1. willemite-II Si3N4 [I-43d], C substituting for N, 1 in 16: DFT-PBEsol theoretical largest energy gap near the Fermi level 2.345 eV, theoretical energy gap between occupied and unoccupied states 0.791 eV; vs experimental value: undoped Si3N4 (amorphous): band gap 5.0 eV (approximate value)
2. LiH [Fm-3m], (110) surface, 5.7 Å film: DFT-r2SCAN theoretical smallest valence-to-conduction band gap at the same k-point 3.979 eV
3. chalcopyrite AgInSe2(110), slab thickness = 8.6 Å: DFT-r2SCAN E_vac − E_CBM 4.46 eV
4. SnSi2Ge3(100) [I-4m2, tetragonal], 6.1 Å thick hydrogen-passivated film: DFT-PBEsol surface energy γ relative to the bulk crystal and gas-phase H2 0.290 J/m2
5. CdZn5S6 [P3m1, trigonal]: HSE06@PBE theoretical largest energy gap near the Fermi level 2.748 eV, theoretical energy gap between occupied and unoccupied states 2.748 eV
6. InAlAsSb(11-20) [R3m, rhombohedral], slab thickness = 8.7 Å: DFT-PBEsol E_vac − E_CBM 4.06 eV
7. Cd5HgS3Te2Se [Pm, monoclinic]: revPBE+D3(BJ) theoretical energy gap 0.42 eV
8. ScGeSi [F222, orthorhombic]: DFT-PBEsol density of states N(E) averaged over approximately EF ± 0.4 eV 0.438 states/eV per atom
9. Sr2LaRuO6 [R-3, rhombohedral]: optB88-vdW formation energy from the elements -2.76 eV atom⁻¹
10. In2TeS, sheet: RPBE (remark: doubtful: it includes the strain energy of another functional's geometry) formation energy from the elements -0.42 eV atom⁻¹
11. Al2PAs [R3m, rhombohedral]: DFT (LDA) reciprocal of the direction-averaged inverse hole effective mass 0.265 m0
12. Na2TaNbO6 [R3m, rhombohedral]: DFT-PBEsol cell volume per atom 12.3 A^3/atom
13. CsCl-type CoSi [Pm-3m, cubic], Ru dopant on a Co site (RuCo), 1 of 16 replaced: DFT-PBE maximum site-projected spin moment 0.756 μ_B
14. HfPt2Se6 [C2/m, monoclinic], 2D sheet, 1-layer-thick film: DFT-PBE E_vac − E_CBM 4.48 eV
15. Hf4TiC2N3 [Cm, monoclinic], Zr dopant on a Hf site (ZrHf) (site 2 of 4), 1 of 12 replaced: PET-MAD-S 1.6 (machine-learned potential) substitution energy E_sub 0.12 eV
16. HfTiN(010) [Cmmm, orthorhombic], slab thickness = 7.5 Å: DFT-PBE (remark: doubtful: it includes the strain energy of another functional's geometry) specific surface energy 2.62 J/m2